compound	method	remark	result
BiO2(100) with a CaF2(110) overlayer, coincidence cell 3	r2SCAN+rVV10 with HSE06 band edges	-	valence offset (film less substrate) -2.42 eV; conduction offset (film less substrate) 4.77 eV
TiO2(100) [P42/mnm] with a ZnPtF6(11-20) overlayer	r2SCAN+rVV10 with HSE06 band edges	-	valence offset (film less substrate) -1.28 eV; conduction offset (film less substrate) -0.385 eV
cubic GeTe(111) with a MgI2(0001) overlayer	r2SCAN+rVV10 with HSE06 band edges	-	valence offset (film less substrate) -2.62 eV; conduction offset (film less substrate) 1.24 eV
trigonal SiO2(10-10) with a TeO3(01-12) overlayer	r2SCAN+rVV10 with HSE06 band edges	-	valence offset (film less substrate) 0.122 eV; conduction offset (film less substrate) -4.60 eV
Fm-3m KF(100) on Cmc21 K2S3(110), fit 2	r2SCAN+rVV10 with HSE06 band edges	-	valence offset (film less substrate) -3.52 eV; conduction offset (film less substrate) 2.51 eV
P63/mmc InSe(0001) on Pmn21 Ag3PSe4(010)	r2SCAN+rVV10 with HSE06 band edges	-	valence offset (film less substrate) 0.0178 eV; conduction offset (film less substrate) -0.188 eV
Fm-3m NaCl(100) on I4/mmm Sr3Ti2O7(001)	r2SCAN+rVV10 with HSE06 band edges	-	valence offset (film less substrate) -1.52 eV; conduction offset (film less substrate) 1.71 eV
ZnIn2Te4(001) with a Xe(100) overlayer, coincidence cell 2	r2SCAN+rVV10 with HSE06 band edges	-	valence offset (film less substrate) -3.13 eV; conduction offset (film less substrate) 2.40 eV
Fm-3m NaCl(110) on I-42d ZnCN2(110)	r2SCAN+rVV10 with HSE06 band edges	-	valence offset (film less substrate) -1.14 eV; conduction offset (film less substrate) 0.629 eV
rhombohedral BaTiO3(11-20) with a PdSe2(001) overlayer	r2SCAN+rVV10 with HSE06 band edges	-	valence offset (film less substrate) 1.86 eV
Fm-3m KBr(100) on C2/m SrBi2O4(100)	r2SCAN+rVV10 with HSE06 band edges	-	valence offset (film less substrate) -1.18 eV; conduction offset (film less substrate) 0.802 eV
TbVO4(110) with a hexagonal GaN(10-10) overlayer	r2SCAN+rVV10 with HSE06 band edges	4f levels left out	valence offset (film less substrate) 1.41 eV; conduction offset (film less substrate) 0.158 eV
GeSe(100) with a BaS(100) overlayer	r2SCAN+rVV10 with HSE06 band edges	-	valence offset (film less substrate) -1.07 eV; conduction offset (film less substrate) 0.668 eV
ZnSiO3(100) with a tetragonal GeO2(101) overlayer	r2SCAN+rVV10 with HSE06 band edges	-	valence offset (film less substrate) 0.378 eV; conduction offset (film less substrate) -1.42 eV
P63mc AlN(10-10) on R-3c AlF3(01-12)	r2SCAN+rVV10 with HSE06 band edges	-	valence offset (film less substrate) 4.26 eV; conduction offset (film less substrate) -0.838 eV
InGaSb2(100) [zincblende (110)] with a BaF2(110) overlayer	r2SCAN+rVV10 with HSE06 band edges	-	valence offset (film less substrate) -5.59 eV; conduction offset (film less substrate) 3.13 eV